First-principles data

Within rev-vdW-DF2//r2SCAN+rVV10, the reaction O-[C3H9Si]* + Ir(acac)3 → O-Ir(acac)2* + [C3H9Si]acac (Ir(acac)3 = tris(acetylacetonato)iridium) at a full inhibitor layer of (dimethylamino)trimethylsilane (bound by SiMe3(NMe2) + H* → SiC3H9* + C2H7N; 0.7 per nm²) on methylated amorphous SiO₂ with 2.8 Si-CH₃/nm² and 1.4 OH/nm² (model of SiOCH) (1.45 nm² surface unit cell) (remark: not checked against measurements; from a constrained structure, not a true saddle; one patch of a glass that a learned potential made; the slab may have a lower form) is found to have an E_TS − E(separated reactants) of 3.32 eV.
the electron-impact fragmentation of Bi(SiH₃)₃ gas into the positive ion Bi(SiH₃)₂⁺ and the negative ion SiH₃⁻ was studied in r2SCAN-D4//ωB97X-D3(BJ) (remark: not checked against measurements), where its thermodynamic threshold (T = 0 K) equals 8.46 eV.
Within DD-PBE0 on HSE06 geometries, interstitial Si (Siᵢ) in beta-trisilicon tetranitride (P6₃/m) (charge +3, spin 1/2, about Cs symmetry, nucleus: N with 3 Si at 1.76 to 1.80 Å, 2.29 Å from the atom with the most spin) is found to have an isotropic part of the nitrogen-14 hyperfine tensor of 19.9 MHz, a nitrogen-14 anisotropic hyperfine parameter (A∥ − a)/2 of 6.71 MHz and a Voronoi spin population of the atom of 0.125 electrons.
the reaction MoNF* → MoF* + N* on Mo/N-terminated β-Mo2N(001) was studied in harmonic transition-state theory on rev-vdW-DF2 (remark: this method missed its lab check on barriers; the surface itself rearranges), where its log10 of the forward rate coefficient in s⁻¹ at 200 °C equals 2.8, its log10 of the forward rate coefficient in s⁻¹ at 300 °C equals 4.7, its log10 of the forward rate coefficient in s⁻¹ at 400 °C equals 5.9 and its log10 k_b (s⁻¹ per site, unit coverages) at 300 °C equals 5.9.
Within PBEsol, Mo on the Sn site (Mo_{Sn}) in rutile tin(IV) oxide (P4₂/mnm) (q = +2) is found to have a Mo self-force constant along the softest principal axis of 22.7 eV/Å², an on-site force constant of Mo along the intermediate principal axis of 26.1 eV/Å² and an on-site IFC of Mo (stiffest axis) of 36.8 eV/Å².
ZB GaN containing 16.7% magnesium and 16.7% silicon (cation basis) (no applied stress, one SQS realization with cell contents Ga₃₂Mg₈Si₈N₄₈) was studied in HSE06 on r2SCAN+rVV10 geometries (remark: not checked against measurements), where its valence band offset relative to the wurtzite phase (anion-aligned) equals -0.36 eV and its conduction band edge position relative to the wurtzite conduction band edge, aligned at the anions equals -0.10 eV.
The (3 2 -1) surface of NiAl (Pm-3m) (unreconstructed, vicinal to (110)) was studied in RPBE on rescaled PBEsol geometries (remark: not checked against measurements), where its E_surf equals 1.67 J/m^2.
(Zn, Zr)-codoped w-GaN with Zn on 16.7% and Zr on 16.7% of cation sites ((0001) film, in-plane biaxial strain +2%, a single quasi-random Ga₃₂Zn₈Zr₈N₄₈ configuration) was studied in PBEsol (remark: not checked against measurements), where its clamped static relative permittivity perpendicular to the c axis equals 12.58 and its ε_33^S (static) equals 17.99.